DFT results

| Compound | Symmetry | Case | Functional | Mean radial shift ⟨Δr⟩ of the defect's first neighbours (negative if inward) [Å] | Largest host-atom relaxation distance [Å] |
|---|---|---|---|---|---|
| TiNbWN₃ | P6̄, #174 | neutral W on the Ti site, 36-atom supercell | DFT (r2SCAN) | -0.013 | 0.026 |